Calculations on an O atom (bonded to 2 In and 2 Zn at 1.98 to 2.26 Å) in InGaZnO4 (amorphous, quench rate = 270 K/ps) (defect-free, melt-quenched sample 2) with HSE06 on r2SCAN geometries (remark: such values missed their lab check; a learned potential made the glass) yield a quadrupole coupling C_Q of ¹⁷O of 3.61 MHz.